## SnSiP3 (Pnma)
r²SCAN results
reflectance dip wavelength: 520 nm
reflectance R(λ_dip): 38 %